DFT results

Formula	Symmetry	System	Theory	Remark	Result
Ga4ScTa2	I4/mmm	(001) biaxial strain, ε∥ = +1.5%, ε⊥ = 0	DFT (PBEsol)	-	density of states within about 0.2 eV of the Fermi energy 0.407 states/eV per atom; E(ε) − E(0) 7.447 meV per atom; mean biaxial stress (tension positive) 4.602 GPa
Ca3Y	Cmmm	-	optB88-vdW	-	density of states within about 0.2 eV of the Fermi energy 1.935 states/eV per atom; avg. Fermi velocity vF 1.430 10⁵ m/s
Hf6CN2	P-31m	-	r2SCAN+SOC	-	density of states within about 0.2 eV of the Fermi energy 0.780 states/eV per atom
CrCo2Te4	C2/m	on the lattice of CrRh2Te4	BLYP	-	density of states within about 0.2 eV of the Fermi energy 0.520 states/eV per atom; spin polarisation near the Fermi level 55.68 %; largest atomic spin magnetic moment 3.037 Bohr magnetons
NiMn2S4	C2/m	-	DFT (r2SCAN)	not the ground state; doubtful	density of states within about 0.2 eV of the Fermi energy 0.528 states/eV per atom; spin polarisation near the Fermi level -20.73 %; largest atomic spin magnetic moment 2.439 Bohr magnetons
Ca2MoAgO6	C2/m	-	optB88-vdW	-	density of states within about 0.2 eV of the Fermi energy 0.393 states/eV per atom
Hf4ZrN4	I4/m	-0.5% biaxial strain in the (001) plane	hybrid DFT (HSE06)	doubtful: the average over energy may be far from the value at the Fermi level itself, and can even change the other way	density of states within about 0.2 eV of the Fermi energy 0.344 states/eV per atom
CoSiTi	P-62m	(10-10) in-plane biaxial strain of -4.5%	DFT (r2SCAN)	-	density of states within about 0.2 eV of the Fermi energy 0.735 states/eV per atom; E(ε) − E(0) 66.64 meV per atom; mean biaxial stress (tension positive) -18.91 GPa
Ge2HfNi	Pmn2_1	-	WC	-	density of states within about 0.2 eV of the Fermi energy 0.407 states/eV per atom
Co5Mo	Cmmm	(100) in-plane biaxial strain of +3%	DFT (r2SCAN)	-	density of states within about 0.2 eV of the Fermi energy 0.970 states/eV per atom; spin polarisation near the Fermi level -30.87 %; largest atomic spin magnetic moment 1.718 Bohr magnetons; E(ε) − E(0) 10.86 meV per atom; mean biaxial stress (tension positive) 4.089 GPa
LuFeNS	P4/mmm	-	DFT (PBEsol)	not the ground state	density of states within about 0.2 eV of the Fermi energy 0.908 states/eV per atom; avg. Fermi velocity vF 2.791 10⁵ m/s; spin polarisation near the Fermi level -66.84 %; arithmetic mean of the Voigt and Reuss shear moduli 76.09 GPa; E_Hill 191.2 GPa; elastic stiffness constant C11 304.0 GPa
BPt4	R-3m	-	DFT-LDA	-	density of states within about 0.2 eV of the Fermi energy 0.665 states/eV per atom
Rh7Ti	Fm-3m	(110) in-plane biaxial strain of +2%	DFT (r2SCAN)	doubtful: the k-mesh, or the interpolation on it, may be too coarse	density of states within about 0.2 eV of the Fermi energy 0.900 states/eV per atom
Cr2Hf3Si4Ti	Amm2	ε_[100] = -1%, uniaxial	DFT (PBEsol)	-	density of states within about 0.2 eV of the Fermi energy 0.490 states/eV per atom; E(ε) − E(0) 0.938 meV per atom; tension-positive uniaxial stress -1.985 GPa
Al3Ni3Ru2Si2	Amm2	(001) in-plane biaxial strain of +1%	DFT (r2SCAN)	-	density of states within about 0.2 eV of the Fermi energy 0.296 states/eV per atom; E(ε) − E(0) 2.940 meV per atom; mean biaxial stress (tension positive) 3.909 GPa
FeIrNb4Ta2	Pm	-	DFT (r2SCAN)	-	density of states within about 0.2 eV of the Fermi energy 0.571 states/eV per atom